Simulation summary

the reaction Rh(EtCp)(cod)* → Rh(cod)* + (EtCp)* on Rh(111) (cod: 1,5-cyclooctadiene) was studied in r²SCAN+rVV10//rev-vdW-DF2 (remark: this method puts whole depositions too far uphill; the slab's lower magnetic state isn't used), where its reaction energy at infinite separation of the adsorbed species equals -2.32 eV.
splitting of Al(CH<sub>3</sub>)<sub>2</sub>Cl* into Al(CH<sub>3</sub>)Cl* + CH<sub>3</sub>* on the mixed aluminum/scandium-terminated Al<sub>3</sub>Sc(111) surface was studied in optB88-vdW//rev-vdW-DF2 (remark: this method puts whole depositions too far uphill), where its reaction energy at infinite separation of the adsorbed species equals -0.08 eV.
Within rev-vdW-DF2, the elementary step Rh(PF<sub>3</sub>)<sub>2</sub>* + AlH<sub>3</sub>Cl* → RhH(PF<sub>3</sub>)<sub>2</sub>* + AlH<sub>2</sub>Cl* on Al/Rh-terminated RhAl(110) (remark: this method puts whole depositions too far uphill) is found to have a reaction energy at infinite separation of the adsorbed species of -0.22 eV.
Within r²SCAN+rVV10//rev-vdW-DF2, the conversion of Zn(C<sub>2</sub>H<sub>5</sub>)* + H* to Zn* + C<sub>2</sub>H<sub>6</sub>* over the copper (111) surface (remark: this method puts whole depositions too far uphill) is found to have a reaction energy at infinite separation of the adsorbed species of -0.13 eV.
Within RPBE//rev-vdW-DF2, the reaction CCHCHCCCH2CH2CO* → CH2CH2CCCHCHC* + CO* on Ir(211) (remark: not checked against measurements) is found to have a reaction energy at infinite separation of the adsorbed species of -0.37 eV.
Within r²SCAN+rVV10//rev-vdW-DF2, the reaction SiBrCl3* → SiCl3* + Br* on Si-terminated C54-TiSi2(111) (remark: not checked against measurements) is found to have a reaction energy at infinite separation of the adsorbed species of -0.79 eV.
Within optB88-vdW//rev-vdW-DF2, the reaction Ni(CH2CHCH2)(Cp)* → Ni(Cp)* + CH2CHCH2* on Al/Ni-terminated NiAl(110) (remark: this method puts whole depositions too far uphill) is found to have a reaction energy at infinite separation of the adsorbed species of -1.30 eV.
Within rev-vdW-DF2, the reaction Ti(N(CH3)2)2(NH2)* → Ti(N(CH3)2)2(NH)* + H* on N/Ti-terminated TiN(100) (remark: this method puts whole depositions too far uphill) is found to have a reaction energy at infinite separation of the adsorbed species of 0.27 eV.
the reaction CHCHCHCHCCCHCH* → CHCHCCCHCH* + C2H2* on Si-terminated IrSi(011) (axes b < a < c) was studied in r²SCAN+rVV10//rev-vdW-DF2 (remark: not checked against measurements), where its reaction energy at infinite separation of the adsorbed species equals -0.28 eV.
Within RPBE//r²SCAN+rVV10, the reaction H* + H* → H2(g) (recombinative desorption; both atoms leave one Ge atom) with both atoms from the first of two neighbouring top atoms that aren't dimerised (GeH-H and GeH-H) on Ge(001)-2x1:H (cell cross-section 2.56 nm² parallel to the surface) (remark: not checked against measurements) is found to have an energy change of reaction, final state = separated products of 0.43 eV and a reaction energy to the adsorbed products, before desorption of 0.80 eV.
Within r²SCAN+rVV10//rev-vdW-DF2, the reaction AlI* → Al* + I* on Al-terminated θ-CuAl2(001) (remark: this method puts whole depositions too far uphill) is found to have a reaction energy at infinite separation of the adsorbed species of -0.36 eV.
Within r²SCAN+rVV10, the etch step *ReCl4 + *Cl → ReCl5(g) (the Re is an adatom, and takes Cl from the terrace) on Re(0001) with 1.0 Cl/nm² on the terrace (simulation cell with a 1.05 nm² cross-section parallel to the surface) (remark: not checked against measurements; the open-shell product is less sure) is found to have a reaction energy with the separated products as the final state of 6.45 eV.